First-principles data

Q: What does harmonic transition-state theory on optB88-vdW//rev-vdW-DF2 give for conversion of surface-bound Rh(N,N′-dimethylacetamidinato)(CO)₂ into Rh(CH₃NC(CH₃)NCH₂)(CO)₂* and an adsorbed H atom on a (111) rhodium surface with a coadsorbed CH₃ layer of 6.4 per nm² (1.57 nm² cell, Me-amd: N,N'-dimethylacetamidinate) (remark: the same calculation in rev-vdW-DF2 missed its lab check on clean surfaces' barriers; any barrier to entering the layer is left out; may be too fast, as any rise to the separated fragments isn't counted)?
A: The log10 of the reactive sticking probability at 300 °C, assuming no blocking by the layer is 0.0.

Q: What does harmonic transition-state theory on RPBE//rev-vdW-DF2 give for the surface reaction Mo(C₆H₆)₂* → Mo(cyclo[CCHCHCHCHCH])(C₆H₆)* + H* on Mo(321) with a preadsorbed NH coverage of 10.8 per nm² (surface cell area 1.67 nm²) (remark: may be too fast, as any rise to the separated fragments isn't counted)?
A: The log10 of the reactive sticking probability at 300 °C, assuming no blocking by the layer is -15.9.

Task: estimate the harmonic transition-state theory on RPBE//rev-vdW-DF2 result for CH₃OH* → CH₃* + OH* on C₂H₅-precovered Ru(101̄5) (5.9 C₂H₅/nm²) (surface cell area 1.35 nm²) (remark: the layer has a lower arrangement that the search missed; the search may have missed a lower arrangement of the layer).
Answer: log10 of the reactive sticking probability at 300 °C, assuming no blocking by the layer -25.9

Q: What does harmonic transition-state theory on r2SCAN+rVV10//rev-vdW-DF2 give for the reaction Ir(MeCp)(cod)* → Ir(cod)* + (MeCp)* on Ir(211) precovered with 5.5 H per nm² (1.82 nm² cell, cod: 1,5-cyclooctadiene) (remark: the same calculation in rev-vdW-DF2 missed its lab check on clean surfaces' barriers; any barrier to entering the layer is left out; may be too fast, as any rise to the separated fragments isn't counted)?
A: The log10 of the reactive sticking probability at 300 °C, assuming no blocking by the layer is 0.0.